DFT results

- hydroxylated α-cristobalite SiO2(101) (single silanols, 4.9 OH/nm²), reaction O-Pd(acac)* + HCOOH → O-Pd(O2CH)* + Hacac (co-reactant's ligand exchange; following O-H* + Pd(acac)2 → O-Pd(acac)* + Hacac; the grafted Pd is bonded to one O and one OH of the surface), lateral cell size 1.63 nm²: transition-state theory on HSE06-D3(BJ)//r2SCAN+rVV10 with a ωB97M-V cluster correction (remark: r2SCAN+rVV10 missed its lab check on barriers; the products lie above the transition state) log10 of the rate of crossing the barrier in s⁻¹ (from the gas at 1 Torr, per free site, 100 °C) -5.3, log10 of the rate of crossing the barrier in s⁻¹ (from the gas at 1 Torr, per free site, 200 °C) -4.0, log10 of the rate of crossing the barrier in s⁻¹ (from the gas at 1 Torr, per free site, 300 °C) -3.1, log10 of the rate of crossing the barrier in s⁻¹ (from the gas at 1 Torr, per free site, 400 °C) -2.5, log10 of the rate constant of crossing the barrier in s⁻¹ (from the adsorbed state, 100 °C) -4.3, log10 of the rate constant of crossing the barrier in s⁻¹ (from the adsorbed state, 200 °C) -0.7
- hydrogen-terminated germanium (111) with one Ge-H bond per top-layer atom, etch step Cl2(g) → Cl (on a further Ge) + Cl (on a further Ge), with the surface's Ge-Ge and Ge-Ge parted, and Ge-H formed (the first reaction of Cl2 near the Ge-Ge back bond of (*Ge)GeCl3; once the site has reacted with 2 HCl), 1.25 nm² slab model: transition-state theory on r2SCAN+rVV10 (remark: this method missed its lab check on barriers; another bond may react more easily) log10 of the rate of crossing the barrier in s⁻¹ (from the gas at 1 Torr, per free site, 25 °C) -2.7, log10 of the rate of crossing the barrier in s⁻¹ (from the gas at 1 Torr, per free site, 250 °C) -0.2, log10 of the rate of crossing the barrier in s⁻¹ (from the gas at 1 Torr, per free site, 600 °C) 1.3, log10 of the rate constant of crossing the barrier in s⁻¹ (from the adsorbed state, 25 °C) 2.3, log10 of the rate constant of crossing the barrier in s⁻¹ (from the adsorbed state, 250 °C) 6.8, log10 of the rate constant of crossing the barrier in s⁻¹ (from the adsorbed state, 600 °C) 9.2